{"formula": "tetragonal ZrTaC2", "sg": "P4/mmm", "case": "under +6.75% shear between [001] and [110]", "xc": "PET-OMAD-S (machine-learned potential)", "E_strain [meV per atom]": 23.14, "shearing stress (τ) [GPa]": 10.03}
{"formula": "trigonal In2AlBi3", "sg": "P3m1", "case": "cell parameters taken from In2AlSb3", "xc": "MACE-MPA-0 (machine-learned potential)", "bulk modulus B [GPa]": 59}